{"formula": "A1 (fcc) Cu as an ideal crystal", "case": "stretched perpendicular to the (553) plane at 0 K, zero lateral and shear strain, smallest unit cell, which cannot slip, positive values tensile", "xc": "RPBE", "tensile stress at 18% strain [GPa]": 17.5, "tensile stress at 21% strain [GPa]": 17.9, "tensile stress at 24% strain [GPa]": 18.0, "tensile stress at 24.75% strain [GPa]": 17.9, "tensile stress at 25.5% strain [GPa]": 17.9, "tensile stress at 27% strain [GPa]": 17.7}
{"formula": "Σ5 (210)[001] symmetric tilt grain boundary in L12 Al3Sc", "case": "loading along the GB normal at 0 K, no Poisson relaxation, 56-site bicrystal cell, narrowest dimension 4.1 Å, GB separation 13 Å, cutoff 450 eV, strain from clean bicrystal length L0, σ > 0 in tension", "xc": "r²SCAN", "remark": "not fully relaxed", "tensile stress at 17.25% strain [GPa]": 8.2, "tensile stress at 18% strain [GPa]": 8.9}
{"formula": "Σ11 (332)[1-10] symmetric tilt grain boundary in bcc Mo", "case": "loading along the GB normal at 0 K, no Poisson relaxation, 38-site bicrystal cell, narrowest dimension 4.5 Å, GB separation 13 Å, cutoff 450 eV, strain from clean bicrystal length L0, σ > 0 in tension", "xc": "RPBE", "remark": "not fully relaxed", "tensile stress at 15% strain [GPa]": 13.1}
{"formula": "A1 (fcc) Au as an ideal crystal", "case": "stretched perpendicular to the (111) plane at 0 K, zero lateral and shear strain, smallest unit cell, which cannot slip, positive values tensile", "xc": "r²SCAN", "tensile stress at 0% strain [GPa]": 0.1, "tensile stress at 3% strain [GPa]": 4.3, "tensile stress at 6% strain [GPa]": 8.0, "tensile stress at 9% strain [GPa]": 10.6, "tensile stress at 12% strain [GPa]": 12.2, "tensile stress at 15% strain [GPa]": 12.9}
{"formula": "Σ5 (210)[001] symmetric tilt grain boundary in CsCl-type NiAl", "case": "loading along the GB normal at 0 K, no Poisson relaxation, 88-site bicrystal cell, narrowest dimension 5.7 Å, GB separation 14 Å, cutoff 450 eV, strain from clean bicrystal length L0, σ > 0 in tension", "xc": "RPBE", "remark": "not fully relaxed", "tensile stress at 14.25% strain [GPa]": 10.6, "tensile stress at 15% strain [GPa]": 10.6, "tensile stress at 18% strain [GPa]": 10.5, "tensile stress at 21% strain [GPa]": 10.8}
{"formula": "fcc Al Σ9 (221)/[1-10] symmetric tilt GB with Ga substituted for Al", "case": "0 K tensile test normal to the GB at fixed cross section, one Ga solute per 0.48 nm² of GB, bicrystal model with 80 sites, 5.6 Å smallest width and 14 Å GB spacing, elongation relative to the clean bicrystal, tension positive", "xc": "GGA-PBEsol", "tensile stress at 18% strain [GPa]": 8.6}
{"formula": "perfect crystal of fluorite CoSi2", "case": "stretched perpendicular to the (111) plane at 0 K, zero lateral and shear strain, smallest unit cell, which cannot slip, positive values tensile", "xc": "RPBE", "tensile stress at 0% strain [GPa]": 0.3, "tensile stress at 3% strain [GPa]": 7.7, "tensile stress at 6% strain [GPa]": 13.0, "tensile stress at 9% strain [GPa]": 15.5, "tensile stress at 12% strain [GPa]": 17.8, "tensile stress at 15% strain [GPa]": 21.1}